Calculated properties

r²SCAN run on Sr2Pt2Sn (C2/c) finished: density of states within about 0.2 eV of the Fermi level = 0.490 states/eV per atom
GGA-PBEsol run on α-PbO2 (Pbcn), Ga substituting for Pb, 1 in 8 finished: substitution energy = -0.5 eV